Calculated properties

orthorhombic Co$_{5}$GaSc$_{5}$ (space group Cmcm) was studied in r²SCAN, where its average partial charge on scandium by Bader partitioning equals 1.48 e, its average partial charge on cobalt by Bader partitioning equals -1.37 e and its average partial charge on gallium by Bader partitioning equals -0.55 e.

tetragonal InPt$_{4}$Sb$_{3}$Sr$_{2}$ (space group P$\bar{4}$m2) was studied in r²SCAN, where its EFG V$_{zz}$ (Sr) equals -1.18 ×10²¹ V/m², its EFG asymmetry parameter η at the Sr site equals 0.63, its Sr NQCC (absolute value) equals 8.67 MHz, its highest-frequency Sr NQR line equals 1.40 MHz, its EFG V$_{zz}$ (In) equals -6.82 ×10²¹ V/m² and its EFG asymmetry parameter η at the In site equals 0.00.

Within r2SCAN+rVV10, triclinic C$_{13}$H$_{21}$ClO$_{4}$ (space group P$\bar{1}$) is found to have a dE_g/dP of -51.2 meV/GPa, a theoretical band gap volume deformation potential of 0.56 eV, a theoretical volume deformation potential of the minimum direct band gap of 0.56 eV and a hydrostatic bulk modulus of 11.0 GPa.

Within r²SCAN, tetragonal IrTi$_{2}$V (space group P4/mmm) is found to have a volume of 15.0 A^3/atom.